Task: estimate the DFT-LDA result for Pt₃Si (space group C2/m).
Answer: density of states within about 0.4 eV of the Fermi level 0.335 states/eV per atom

Q: What does r2SCAN+rVV10 give for a Pt_Fe center in FeAl₆ (space group Cmcm) (1/4 substitution)?
A: The density of states within about 0.4 eV of the Fermi level is 0.333 states/eV per atom.

Task: estimate the r²SCAN result for BaCa₃Pd (space group Pm-3m).
Answer: density of states within about 0.4 eV of the Fermi level 0.847 states/eV per atom

Q: What does r2SCAN-L give for TaAg₂Pt₂ (space group Cm)?
A: The density of states within about 0.4 eV of the Fermi level is 0.394 states/eV per atom and the energy of mixing from TaAg4 and TaPt4 in the I4/m structure is -160.4 meV/atom.

Task: estimate the GGA-PBEsol result for a Cd_Ag center (14-fold site) in Ca₂ScAg₃ (space group P4/mmm) (1/12 substitution).
Answer: density of states within about 0.4 eV of the Fermi level 0.737 states/eV per atom

Task: estimate the rMS-RPBEl result for Sn substituting for Ge (site 1 of 3) in Ca2Ir3NiGe4 (space group C222) (1 in 12).
Answer: density of states within about 0.4 eV of the Fermi level 0.539 states/eV per atom

Task: estimate the DFT-LDA result for Ti₂NiAl₃ (space group P6₃/mmc).
Answer: density of states within about 0.4 eV of the Fermi level 1.028 states/eV per atom and largest spin moment on one atom 0.000 μB

Q: What does GGA-PBEsol give for a Ga_In center in TiAl3-type Pd₃In (1/8 substitution) (remark: doubtful: the average over energy may be far from the value at the Fermi level itself, and can even change the other way)?
A: The density of states within about 0.4 eV of the Fermi level is 0.581 states/eV per atom.

Q: What does GGA-PBEsol give for a neutral Heᵢ center in SrAs (space group P-6m2) (32-atom supercell)?
A: The density of states within about 0.4 eV of the Fermi level is 0.122 states/eV per atom.

Q: What does HSE12 give for a W_Mo center in MoNi₂Si₃ (space group R3m) (1/4 substitution)?
A: The density of states within about 0.4 eV of the Fermi level is 0.251 states/eV per atom.

Task: estimate the GGA-PBEsol result for Zr₂MgTi₅Ru₄ (space group I4/mmm) (intermediate defect pair).
Answer: density of states within about 0.4 eV of the Fermi level 0.720 states/eV per atom and interaction energy of the pair (negative for attraction) -0.035 eV

Q: What does AM05 give for a Pt_Cu center in AgCu₂O₄ (space group C2/c) (1/8 substitution)?
A: The density of states within about 0.4 eV of the Fermi level is 0.415 states/eV per atom.

Q: What does GGA-PBEsol give for V₆IrGe (space group Pm-3)?
A: The density of states within about 0.4 eV of the Fermi level is 1.032 states/eV per atom.

Task: estimate the mBEEF result for Nb₃Rh₂Cu₂Al (space group Pmm2).
Answer: density of states within about 0.4 eV of the Fermi level 0.700 states/eV per atom

Task: estimate the MS-B86bl result for Sc₂Zr₂Ag (space group I4/mmm).
Answer: density of states within about 0.4 eV of the Fermi level 1.199 states/eV per atom

Task: estimate the HSE result for a Mn_Ni center in ScNi₆Si₆ (space group P-31m) (1/18 substitution).
Answer: density of states within about 0.4 eV of the Fermi level 0.346 states/eV per atom